## β-Si3N4(10-10) with 4.5 NH2 and 4.5 NH per nm², after replacing 4.5 NH2 per nm² by Br, 1.32 nm² cell
r2SCAN+rVV10 results
remark: from a provisional projection
mean Br-Si ICOHP for added Br bonded to 1 Si: -6.32 eV
ICOBI-derived mean bond order of Br–Si bonds formed by added Br having 1 Si in the first coordination shell: 0.85